Calculated properties

Calculations on RuLaBa<sub>2</sub>O<sub>6</sub> (No. 2) with PBEsol (remark: not the ground state) yield a lattice parameter a of 5.962 Å, a lattice parameter b of 5.969 Å and a length of lattice vector c of 6.014 Å. With PBEsol, we obtain for a thin film exposing the (11-20) face of Au<sub>4</sub>LaBa (thickness: approx. 7 Å, indexing: ordered cell, substitution: Cu for outermost Au) a nearest-neighbor distance averaged over all atoms of 2.753 Å, a thickness excluding van der Waals radii of 4.476 Å and a distance from a substituent to the closest unsubstituted atom of the slab of 2.678 Å. With r2SCAN+rVV10, we obtain for the (100) surface of NiSeO3 (Pnma) (11.7 Å film) (remark: not the ground state) an electron affinity (EA) of 5.4 eV. Calculations on the (100) face of potassium cuprate(III) (No. 63) (11.2 Å slab) with r2SCAN+D3(BJ)-ATM yield an ionization energy of 3.9 eV. With r²SCAN, we obtain for a neutral vacancy on the Ir sublattice (V<sub>Ir</sub>) in CoIrW<sub>2</sub> (No. 123) (32 atoms per supercell, pure elements as reference) an E<sub>form</sub> of 4.1 eV. Calculations on a neutral vacancy on the Pt sublattice (V<sub>Pt</sub>) in Zn<sub>3</sub>Pt (No. 221) (supercell of 32 atoms) with LDA yield a near-Fermi-level density of states (DOS, window half-width ≈ 0.4 eV) of 0.315 states/eV per atom. With r²SCAN, we obtain for the neutral B interstitial (B<sub>i</sub>) in Al<sub>5</sub>Ag (No. 156) (supercell of 48 atoms) a near-Fermi-level density of states (DOS, window half-width ≈ 0.4 eV) of 0.341 states/eV per atom. With HSE06, we obtain for NiSc<sub>2</sub>As (No. 38) (remark: doubtful: it includes the strain energy of another functional's geometry) a formation enthalpy of -1.0 eV per atom. Calculations on the (010) surface of Sn2Si5C (Cm) (3.9 Å film) with HSE06 yield a calculated energy gap of 0.8 eV. With PET-OMAD-S (machine-learned potential), we obtain for TaNbVN3 (P3m1) a shear modulus (VRH average) of 208.7 GPa, a polycrystalline Young's modulus (Hill) of 511.4 GPa, an elastic constant C<sub>11</sub> of 562.0 GPa, an elastic constant C<sub>12</sub> of 168.0 GPa, an elastic constant C<sub>13</sub> of 153.4 GPa and an elastic constant C<sub>33</sub> of 733.8 GPa. Calculations on a neutral vacancy on the C sublattice (V<sub>C</sub>) (next to 6 Nb) in TiNbCSn (No. 164) (32 atoms per supercell, pure elements as reference) with PBEsol yield an E<sub>form</sub> of 2.2 eV. With PBEsol, we obtain for InZn<sub>3</sub>Ca<sub>4</sub> (No. 139) a compression modulus of 38 GPa. With PBEsol, we obtain for a Si-on-O substitution (Si<sub>O</sub>) (next to 4 Ca) in calcium pyrotantalate (No. 227) (sublattice concentration 1/28) a total magnetic moment per cell of 2.002 Bohr magnetons. With PBEsol, we obtain for the (010) face of NiCoTe<sub>4</sub> (No. 12) (7.7 Å slab) a nearest-neighbor distance averaged over all atoms of 2.449 Å, a film thickness measured between the outermost atomic centers of 5.842 Å and a shortest interatomic distance of 2.404 Å. Calculations on Zr<sub>4</sub>Se<sub>3</sub>S (No. 107) with HSEsol yield a calculated energy gap of 0.0 eV. With PBEsol, we obtain for a Zn-on-Ni substitution (Zn<sub>Ni</sub>) in NiRh<sub>3</sub> (No. 221) (sublattice concentration 1/8) a near-Fermi-level density of states (DOS, window half-width ≈ 0.4 eV) of 1.447 states/eV per atom, a spin polarisation near the Fermi level of -9.01 % and a maximum site-projected spin moment of 0.830 Bohr magnetons.